Task: estimate the PBEsol result for a (110) superlattice of rutile TiO2 and SnO2 (3 and 1 cation planes in turn, stress-free, space group P1, the ideal rutile cell's axes a ≤ b) (remark: the same calculation in r2SCAN+rVV10 missed its lab check; the rutile cell can't hold a distortion that may lower it; the cell is polar, so this may be a frozen ferroelectric's response; undoped rutile TiO2 comes out much too soft).
Answer: soft phonon frequency for polarization along a 53 1/cm, soft-mode frequency along the b axis 53 1/cm, frequency of the soft mode polarized along c 53 1/cm, relative weight of the soft mode in the phonon part of the permittivity (E ∥ a) 0.14, relative weight of the soft mode in the phonon part of the permittivity (E ∥ b) 0.13 and relative weight of the soft mode in the phonon part of the permittivity (E ∥ c) 0.60

Task: estimate the LDA result for BaSnO3 (perovskite) ((110) film at -2% biaxial strain, space group Imma, pseudocubic axes a ≤ b) (remark: the same calculation in r2SCAN+rVV10 missed its lab check; functionals give different space groups; r2SCAN+rVV10 missed a lab check of how strain shifts anatase's soft mode).
Answer: soft phonon frequency for polarization along a 137 1/cm, soft-mode frequency along the b axis 137 1/cm, frequency of the soft mode polarized along c 141 1/cm, relative weight of the soft mode in the phonon part of the permittivity (E ∥ a) 0.12, relative weight of the soft mode in the phonon part of the permittivity (E ∥ b) 0.12 and relative weight of the soft mode in the phonon part of the permittivity (E ∥ c) 0.27

Task: estimate the PBEsol result for anatase TiO2 co-doped with 1 Ga substituting for Ti and 1 interstitial H per 8 formula units (minimum-energy configuration among those examined, symmetry P1, at zero applied stress, ideal anatase axes ordered a ≤ b) (remark: the same calculation in r2SCAN+rVV10 missed its lab check).
Answer: soft phonon frequency for polarization along a 141 1/cm, soft-mode frequency along the b axis 140 1/cm, frequency of the soft mode polarized along c 305 1/cm, relative weight of the soft mode in the phonon part of the permittivity (E ∥ a) 0.13, relative weight of the soft mode in the phonon part of the permittivity (E ∥ b) 0.12 and relative weight of the soft mode in the phonon part of the permittivity (E ∥ c) 0.35

Task: estimate the PBEsol result for oxygen-deficient Pb-doped rutile TiO2 (1 Ti-site Pb and 1 O vacancy in 16 f.u.) (most stable ordering identified (Cm), optimized at zero stress, undistorted rutile axes labeled so that a ≤ b) (remark: the same calculation in r2SCAN+rVV10 missed its lab check; the rutile cell is partly reconstructed; the rutile cell can't hold a distortion that may lower it; the cell is polar, so this may be a frozen ferroelectric's response; undoped rutile TiO2 comes out much too soft).
Answer: soft phonon frequency for polarization along a 61 1/cm, soft-mode frequency along the b axis 61 1/cm, frequency of the soft mode polarized along c 66 1/cm, relative weight of the soft mode in the phonon part of the permittivity (E ∥ a) 0.10, relative weight of the soft mode in the phonon part of the permittivity (E ∥ b) 0.10 and relative weight of the soft mode in the phonon part of the permittivity (E ∥ c) 0.29

Task: estimate the PBEsol result for oxygen-deficient Al-doped rutile TiO2 (2 Ti-site Al and 1 O vacancy in 8 f.u.) (lowest-energy configuration found, (101) film under +2% biaxial strain, space group P1, ideal rutile axes) (remark: the same calculation in r2SCAN+rVV10 missed its lab check; the cell is polar, so this may be a frozen ferroelectric's response; r2SCAN+rVV10 missed a lab check of how strain shifts anatase's soft mode; undoped rutile TiO2 comes out much too soft).
Answer: soft phonon frequency for polarization along a 272 1/cm, soft-mode frequency along the b axis 244 1/cm, frequency of the soft mode polarized along c 123 1/cm, relative weight of the soft mode in the phonon part of the permittivity (E ∥ a) 0.21, relative weight of the soft mode in the phonon part of the permittivity (E ∥ b) 0.19 and relative weight of the soft mode in the phonon part of the permittivity (E ∥ c) 0.67

Task: estimate the r²SCAN+rVV10 result for perovskite SrHfO3 with 2 Y for Sr and 1 Sr vacancy in 8 formula units (lowest arrangement found, stress-free, space group Pm, pseudocubic axes a ≤ b ≤ c) (remark: this method missed its lab check).
Answer: soft phonon frequency for polarization along a 87 1/cm, soft-mode frequency along the b axis 206 1/cm, frequency of the soft mode polarized along c 224 1/cm, relative weight of the soft mode in the phonon part of the permittivity (E ∥ a) 0.24, relative weight of the soft mode in the phonon part of the permittivity (E ∥ b) 0.24 and relative weight of the soft mode in the phonon part of the permittivity (E ∥ c) 0.13

Task: estimate the PBEsol result for rutile TiO2 with 2 La for Ti and 1 O vacancy in 16 formula units (lowest arrangement found, stress-free, space group P1, the ideal rutile cell's axes a ≤ b) (remark: the same calculation in r2SCAN+rVV10 missed its lab check; the rutile cell is partly reconstructed; the rutile cell can't hold a distortion that may lower it; undoped rutile TiO2 comes out much too soft).
Answer: soft phonon frequency for polarization along a 44 1/cm, soft-mode frequency along the b axis 21 1/cm, frequency of the soft mode polarized along c 79 1/cm, relative weight of the soft mode in the phonon part of the permittivity (E ∥ a) 0.19, relative weight of the soft mode in the phonon part of the permittivity (E ∥ b) 0.16 and relative weight of the soft mode in the phonon part of the permittivity (E ∥ c) 0.14

Task: estimate the PBEsol result for Y/Ta-substituted CaTiO3 in the perovskite structure (1 Ti-site Y and 1 Ti-site Ta per 8 f.u.) (most favorable arrangement found, cell and ions relaxed, space group P1, referred to pseudo-cubic axes a ≤ b ≤ c) (remark: the same calculation in r2SCAN+rVV10 missed its lab check; the cell is polar, so this may be a frozen ferroelectric's response).
Answer: soft phonon frequency for polarization along a 60 1/cm, soft-mode frequency along the b axis 67 1/cm, frequency of the soft mode polarized along c 75 1/cm, relative weight of the soft mode in the phonon part of the permittivity (E ∥ a) 0.49, relative weight of the soft mode in the phonon part of the permittivity (E ∥ b) 0.17 and relative weight of the soft mode in the phonon part of the permittivity (E ∥ c) 0.30

Q: What does r²SCAN+rVV10 give for Sr-doped rock-salt MgO (1 Sr replacing Mg in 16 formula units) (stress-free, space group Im-3m, pseudocubic axes a ≤ b ≤ c) (remark: this method missed its lab check)?
A: The soft phonon frequency for polarization along a is 260 1/cm, the soft-mode frequency along the b axis is 260 1/cm, the frequency of the soft mode polarized along c is 260 1/cm, the relative weight of the soft mode in the phonon part of the permittivity (E ∥ a) is 0.16, the relative weight of the soft mode in the phonon part of the permittivity (E ∥ b) is 0.16 and the relative weight of the soft mode in the phonon part of the permittivity (E ∥ c) is 0.16.

Q: What does LDA give for perovskite BaTiO3 with 1 Ga for Ti and 1 Nb for Ti in 8 formula units (lowest arrangement found, stress-free, space group Cm, pseudocubic axes a ≤ b ≤ c) (remark: the same calculation in r2SCAN+rVV10 missed its lab check; the cell is polar, so this may be a frozen ferroelectric's response)?
A: The soft phonon frequency for polarization along a is 118 1/cm, the soft-mode frequency along the b axis is 118 1/cm, the frequency of the soft mode polarized along c is 151 1/cm, the relative weight of the soft mode in the phonon part of the permittivity (E ∥ a) is 0.27, the relative weight of the soft mode in the phonon part of the permittivity (E ∥ b) is 0.27 and the relative weight of the soft mode in the phonon part of the permittivity (E ∥ c) is 0.15.

Q: What does PBEsol give for oxygen-deficient Ga-doped rutile TiO2 (2 Ti-site Ga and 1 O vacancy in 16 f.u.) (most stable ordering identified (Cm), optimized at zero stress, undistorted rutile axes labeled so that a ≤ b) (remark: the same calculation in r2SCAN+rVV10 missed its lab check; functionals disagree on how polar it is; the cell is polar, so this may be a frozen ferroelectric's response; undoped rutile TiO2 comes out much too soft)?
A: The soft phonon frequency for polarization along a is 58 1/cm, the soft-mode frequency along the b axis is 58 1/cm, the frequency of the soft mode polarized along c is 58 1/cm, the relative weight of the soft mode in the phonon part of the permittivity (E ∥ a) is 0.48, the relative weight of the soft mode in the phonon part of the permittivity (E ∥ b) is 0.48 and the relative weight of the soft mode in the phonon part of the permittivity (E ∥ c) is 0.28.

Q: What does r²SCAN+rVV10 give for rutile TiO2 with 4 Ce for Ti in 8 formula units (one quasi-random cell, stress-free, space group P1, the ideal rutile cell's axes a ≤ b) (remark: this method missed its lab check; the rutile cell is partly reconstructed; the cell is polar, so this may be a frozen ferroelectric's response; undoped rutile TiO2 comes out much too soft)?
A: The soft phonon frequency for polarization along a is 134 1/cm, the soft-mode frequency along the b axis is 186 1/cm, the frequency of the soft mode polarized along c is 237 1/cm, the relative weight of the soft mode in the phonon part of the permittivity (E ∥ a) is 0.10, the relative weight of the soft mode in the phonon part of the permittivity (E ∥ b) is 0.12 and the relative weight of the soft mode in the phonon part of the permittivity (E ∥ c) is 0.18.

Q: What does r²SCAN+rVV10 give for a superlattice built from repeated rutile TiO2/ZrO2 (001) bilayers (7 and 1 cation planes in turn, stress-free, space group Pmna, the ideal rutile cell's axes a ≤ b) (remark: this method missed its lab check; undoped rutile TiO2 comes out much too soft)?
A: The soft phonon frequency for polarization along a is 51 1/cm, the soft-mode frequency along the b axis is 51 1/cm, the frequency of the soft mode polarized along c is 74 1/cm, the relative weight of the soft mode in the phonon part of the permittivity (E ∥ a) is 0.25, the relative weight of the soft mode in the phonon part of the permittivity (E ∥ b) is 0.25 and the relative weight of the soft mode in the phonon part of the permittivity (E ∥ c) is 0.64.

Task: estimate the r²SCAN+rVV10 result for rutile TiO2 with 1 Hf for Ti in 8 formula units ((110) film clamped to the lattice of MoO2, space group Cm, the ideal rutile cell's axes a ≤ b) (remark: this method missed its lab check; for one orientation of the dopants; the cell is polar, so this may be a frozen ferroelectric's response; r2SCAN+rVV10 missed a lab check of how strain shifts anatase's soft mode; undoped rutile TiO2 comes out much too soft).
Answer: soft phonon frequency for polarization along a 181 1/cm, soft-mode frequency along the b axis 181 1/cm, frequency of the soft mode polarized along c 132 1/cm, relative weight of the soft mode in the phonon part of the permittivity (E ∥ a) 0.58, relative weight of the soft mode in the phonon part of the permittivity (E ∥ b) 0.58 and relative weight of the soft mode in the phonon part of the permittivity (E ∥ c) 0.14

Task: estimate the PBEsol result for perovskite SrTiO3 with 4 Ti replaced by Hf in a supercell of 8 formula units (monoclinic Cc, single special quasirandom structure at zero stress, pseudocubic axes a ≤ b ≤ c) (remark: the same calculation in r2SCAN+rVV10 missed its lab check; the cell is polar, so this may be a frozen ferroelectric's response; omits the quantum motion that keeps real SrTiO3 non-polar).
Answer: soft phonon frequency for polarization along a 74 1/cm, soft-mode frequency along the b axis 71 1/cm, frequency of the soft mode polarized along c 71 1/cm, relative weight of the soft mode in the phonon part of the permittivity (E ∥ a) 0.12, relative weight of the soft mode in the phonon part of the permittivity (E ∥ b) 0.23 and relative weight of the soft mode in the phonon part of the permittivity (E ∥ c) 0.23

Q: What does r²SCAN+rVV10 give for anatase TiO2 with 1 Zr for Ti in 8 formula units ((001) film at +2% biaxial strain, space group P2, the ideal anatase cell's axes a ≤ b) (remark: this method missed its lab check; the cell is polar, so this may be a frozen ferroelectric's response; r2SCAN+rVV10 missed a lab check of how strain shifts anatase's soft mode)?
A: The soft phonon frequency for polarization along a is 220 1/cm, the soft-mode frequency along the b axis is 220 1/cm, the frequency of the soft mode polarized along c is 126 1/cm, the relative weight of the soft mode in the phonon part of the permittivity (E ∥ a) is 0.14, the relative weight of the soft mode in the phonon part of the permittivity (E ∥ b) is 0.14 and the relative weight of the soft mode in the phonon part of the permittivity (E ∥ c) is 0.15.

Q: What does LDA give for Ta/N co-doped SrTiO3 perovskite (1 Ta replacing Ti and 1 N replacing O per 8 f.u.) (most favorable arrangement found, cell and ions relaxed, space group P1, referred to pseudo-cubic axes a ≤ b ≤ c) (remark: the same calculation in r2SCAN+rVV10 missed its lab check; the cell is polar, so this may be a frozen ferroelectric's response; omits the quantum motion that keeps real SrTiO3 non-polar)?
A: The soft phonon frequency for polarization along a is 40 1/cm, the soft-mode frequency along the b axis is 40 1/cm, the frequency of the soft mode polarized along c is 105 1/cm, the relative weight of the soft mode in the phonon part of the permittivity (E ∥ a) is 0.24, the relative weight of the soft mode in the phonon part of the permittivity (E ∥ b) is 0.22 and the relative weight of the soft mode in the phonon part of the permittivity (E ∥ c) is 0.25.

Q: What does LDA give for anatase-phase TiO2 in which tin replaces 1 of the titanium atoms in 8 formula units (film orientation: (101), biaxial strain: 0%, space group: P-42m, axes: ideal anatase cell) (remark: the same calculation in r2SCAN+rVV10 missed its lab check; r2SCAN+rVV10 missed a lab check of how strain shifts anatase's soft mode)?
A: The soft phonon frequency for polarization along a is 132 1/cm, the soft-mode frequency along the b axis is 132 1/cm, the frequency of the soft mode polarized along c is 310 1/cm, the relative weight of the soft mode in the phonon part of the permittivity (E ∥ a) is 0.14, the relative weight of the soft mode in the phonon part of the permittivity (E ∥ b) is 0.14 and the relative weight of the soft mode in the phonon part of the permittivity (E ∥ c) is 0.35.

Task: estimate the PBEsol result for rutile TiO2 with 2 Y for Ti and 1 O vacancy in 8 formula units (lowest arrangement found, (110) film clamped to the lattice of MoO2, space group C2, the ideal rutile cell's axes a ≤ b) (remark: the same calculation in r2SCAN+rVV10 missed its lab check; the rutile cell is partly reconstructed; functionals give different space groups; for one orientation of the dopants; r2SCAN+rVV10 missed a lab check of how strain shifts anatase's soft mode; undoped rutile TiO2 comes out much too soft).
Answer: soft phonon frequency for polarization along a 115 1/cm, soft-mode frequency along the b axis 115 1/cm, frequency of the soft mode polarized along c 272 1/cm, relative weight of the soft mode in the phonon part of the permittivity (E ∥ a) 0.34, relative weight of the soft mode in the phonon part of the permittivity (E ∥ b) 0.34 and relative weight of the soft mode in the phonon part of the permittivity (E ∥ c) 0.12

Q: What does LDA give for SrTiO3 (perovskite, 4 f.u.) with Gd-for-Sr substitution (×2) and Sr vacancy (×1) (most stable of the arrangements considered, mechanically free, symmetry Pm, pseudocubic a, b, c from shortest to longest) (remark: the same calculation in r2SCAN+rVV10 missed its lab check; the cell is polar, so this may be a frozen ferroelectric's response; omits the quantum motion that keeps real SrTiO3 non-polar)?
A: The soft phonon frequency for polarization along a is 158 1/cm, the soft-mode frequency along the b axis is 265 1/cm, the frequency of the soft mode polarized along c is 137 1/cm, the relative weight of the soft mode in the phonon part of the permittivity (E ∥ a) is 0.12, the relative weight of the soft mode in the phonon part of the permittivity (E ∥ b) is 0.43 and the relative weight of the soft mode in the phonon part of the permittivity (E ∥ c) is 0.24.

Task: estimate the r²SCAN+rVV10 result for perovskite SrTiO3 ((001) film clamped to the lattice of SrMoO3, space group Ima2, pseudocubic axes a ≤ b) (remark: this method missed its lab check; the cell is polar, so this may be a frozen ferroelectric's response; r2SCAN+rVV10 missed a lab check of how strain shifts anatase's soft mode; omits the quantum motion that keeps real SrTiO3 non-polar).
Answer: soft phonon frequency for polarization along a 45 1/cm, soft-mode frequency along the b axis 45 1/cm, frequency of the soft mode polarized along c 139 1/cm, relative weight of the soft mode in the phonon part of the permittivity (E ∥ a) 0.25, relative weight of the soft mode in the phonon part of the permittivity (E ∥ b) 0.25 and relative weight of the soft mode in the phonon part of the permittivity (E ∥ c) 0.64

Task: estimate the r²SCAN+rVV10 result for rutile TiO2 codoped with 1 Sc_Ti and 1 P_Ti per 8 f.u. (most stable ordering identified (Cm), optimized at zero stress, undistorted rutile axes labeled so that a ≤ b) (remark: this method missed its lab check; the cell is polar, so this may be a frozen ferroelectric's response; undoped rutile TiO2 comes out much too soft).
Answer: soft phonon frequency for polarization along a 65 1/cm, soft-mode frequency along the b axis 65 1/cm, frequency of the soft mode polarized along c 123 1/cm, relative weight of the soft mode in the phonon part of the permittivity (E ∥ a) 0.45, relative weight of the soft mode in the phonon part of the permittivity (E ∥ b) 0.45 and relative weight of the soft mode in the phonon part of the permittivity (E ∥ c) 0.12

Task: estimate the PBEsol result for SrZrO3 (perovskite) (orthorhombic Pnma film, (110) epitaxy, isotropic in-plane strain -2%, pseudocubic axes b ≥ a) (remark: the same calculation in r2SCAN+rVV10 missed its lab check; r2SCAN+rVV10 missed a lab check of how strain shifts anatase's soft mode).
Answer: soft phonon frequency for polarization along a 154 1/cm, soft-mode frequency along the b axis 154 1/cm, frequency of the soft mode polarized along c 142 1/cm, relative weight of the soft mode in the phonon part of the permittivity (E ∥ a) 0.13, relative weight of the soft mode in the phonon part of the permittivity (E ∥ b) 0.13 and relative weight of the soft mode in the phonon part of the permittivity (E ∥ c) 0.27

Task: estimate the r²SCAN+rVV10 result for rutile-type TiO2 (25% of the full epitaxial strain for a WO2 substrate applied to a (111) film, C2/c symmetry, ideal rutile axes ordered a ≤ b) (remark: this method missed its lab check; r2SCAN+rVV10 missed a lab check of how strain shifts anatase's soft mode; undoped rutile TiO2 comes out much too soft).
Answer: soft phonon frequency for polarization along a 96 1/cm, soft-mode frequency along the b axis 96 1/cm, frequency of the soft mode polarized along c 82 1/cm, relative weight of the soft mode in the phonon part of the permittivity (E ∥ a) 0.26, relative weight of the soft mode in the phonon part of the permittivity (E ∥ b) 0.26 and relative weight of the soft mode in the phonon part of the permittivity (E ∥ c) 0.34

Q: What does r²SCAN+rVV10 give for rutile TiO2 codoped with 1 Y_Ti and 1 P_Ti per 8 f.u. (space group P1, lowest-energy configuration sampled, fully relaxed at zero pressure, a ≤ b in the parent rutile frame) (remark: this method missed its lab check; the cell is polar, so this may be a frozen ferroelectric's response; undoped rutile TiO2 comes out much too soft)?
A: The soft phonon frequency for polarization along a is 101 1/cm, the soft-mode frequency along the b axis is 91 1/cm, the frequency of the soft mode polarized along c is 193 1/cm, the relative weight of the soft mode in the phonon part of the permittivity (E ∥ a) is 0.17, the relative weight of the soft mode in the phonon part of the permittivity (E ∥ b) is 0.14 and the relative weight of the soft mode in the phonon part of the permittivity (E ∥ c) is 0.18.

Q: What does LDA give for Ruddlesden-Popper Sr3Ti2O7 ((001) film clamped to the lattice of LaNiO3, space group Ccce, the ideal Ruddlesden-Popper cell's axes a ≤ b) (remark: the same calculation in r2SCAN+rVV10 missed its lab check; r2SCAN+rVV10 missed a lab check of how strain shifts anatase's soft mode)?
A: The soft phonon frequency for polarization along a is 172 1/cm, the soft-mode frequency along the b axis is 172 1/cm, the frequency of the soft mode polarized along c is 219 1/cm, the relative weight of the soft mode in the phonon part of the permittivity (E ∥ a) is 0.16, the relative weight of the soft mode in the phonon part of the permittivity (E ∥ b) is 0.16 and the relative weight of the soft mode in the phonon part of the permittivity (E ∥ c) is 0.35.

Task: estimate the r²SCAN+rVV10 result for rutile-phase TiO2 containing 2 Y in place of Ti and 2 Cl in place of O per 8 formula units (lowest arrangement found, stress-free, space group Imma, the ideal rutile cell's axes a ≤ b) (remark: this method missed its lab check; undoped rutile TiO2 comes out much too soft).
Answer: soft phonon frequency for polarization along a 85 1/cm, soft-mode frequency along the b axis 85 1/cm, frequency of the soft mode polarized along c 210 1/cm, relative weight of the soft mode in the phonon part of the permittivity (E ∥ a) 0.11, relative weight of the soft mode in the phonon part of the permittivity (E ∥ b) 0.11 and relative weight of the soft mode in the phonon part of the permittivity (E ∥ c) 0.13

Q: What does r²SCAN+rVV10 give for perovskite BaTiO3 with 1 Ti replaced by Ge in a supercell of 8 formula units (fully relaxed, R3m, pseudocubic setting, a ≤ b ≤ c) (remark: this method missed its lab check; the cell is polar, so this may be a frozen ferroelectric's response)?
A: The soft phonon frequency for polarization along a is 181 1/cm, the soft-mode frequency along the b axis is 181 1/cm, the frequency of the soft mode polarized along c is 181 1/cm, the relative weight of the soft mode in the phonon part of the permittivity (E ∥ a) is 0.17, the relative weight of the soft mode in the phonon part of the permittivity (E ∥ b) is 0.17 and the relative weight of the soft mode in the phonon part of the permittivity (E ∥ c) is 0.17.

Q: What does r²SCAN+rVV10 give for oxygen-deficient Al-doped rutile TiO2 (2 Ti-site Al and 1 O vacancy in 16 f.u.) (lowest-energy configuration found, (101) film coherently strained to MoO2, space group P1, ideal rutile axes) (remark: this method missed its lab check; the rutile cell can't hold a distortion that may lower it; for one orientation of the dopants; the cell is polar, so this may be a frozen ferroelectric's response; r2SCAN+rVV10 missed a lab check of how strain shifts anatase's soft mode; undoped rutile TiO2 comes out much too soft)?
A: The soft phonon frequency for polarization along a is 57 1/cm, the soft-mode frequency along the b axis is 57 1/cm, the frequency of the soft mode polarized along c is 94 1/cm, the relative weight of the soft mode in the phonon part of the permittivity (E ∥ a) is 0.59, the relative weight of the soft mode in the phonon part of the permittivity (E ∥ b) is 0.58 and the relative weight of the soft mode in the phonon part of the permittivity (E ∥ c) is 0.28.

Q: What does r²SCAN+rVV10 give for perovskite SrHfO3 ((111) film at 0% biaxial strain, space group Pnma, pseudocubic axes a ≤ b ≤ c) (remark: this method missed its lab check; r2SCAN+rVV10 missed a lab check of how strain shifts anatase's soft mode)?
A: The soft phonon frequency for polarization along a is 131 1/cm, the soft-mode frequency along the b axis is 135 1/cm, the frequency of the soft mode polarized along c is 135 1/cm, the relative weight of the soft mode in the phonon part of the permittivity (E ∥ a) is 0.24, the relative weight of the soft mode in the phonon part of the permittivity (E ∥ b) is 0.12 and the relative weight of the soft mode in the phonon part of the permittivity (E ∥ c) is 0.12.

Q: What does r²SCAN+rVV10 give for LaScO3 (perovskite) (P21/m phase, (001) film, biaxial strain of -1%, a ≤ b in pseudocubic notation) (remark: this method missed its lab check; r2SCAN+rVV10 missed a lab check of how strain shifts anatase's soft mode)?
A: The soft phonon frequency for polarization along a is 166 1/cm, the soft-mode frequency along the b axis is 146 1/cm, the frequency of the soft mode polarized along c is 166 1/cm, the relative weight of the soft mode in the phonon part of the permittivity (E ∥ a) is 0.20, the relative weight of the soft mode in the phonon part of the permittivity (E ∥ b) is 0.56 and the relative weight of the soft mode in the phonon part of the permittivity (E ∥ c) is 0.36.

Task: estimate the PBEsol result for rutile TiO2 with 1 Al for Ti and 1 Ta for Ti in 8 formula units (lowest arrangement found, (110) film clamped to the lattice of IrO2, space group Cm, the ideal rutile cell's axes a ≤ b) (remark: the same calculation in r2SCAN+rVV10 missed its lab check; for one orientation of the dopants; the cell is polar, so this may be a frozen ferroelectric's response; r2SCAN+rVV10 missed a lab check of how strain shifts anatase's soft mode; undoped rutile TiO2 comes out much too soft).
Answer: soft phonon frequency for polarization along a 21 1/cm, soft-mode frequency along the b axis 21 1/cm, frequency of the soft mode polarized along c 62 1/cm, relative weight of the soft mode in the phonon part of the permittivity (E ∥ a) 0.59, relative weight of the soft mode in the phonon part of the permittivity (E ∥ b) 0.59 and relative weight of the soft mode in the phonon part of the permittivity (E ∥ c) 0.46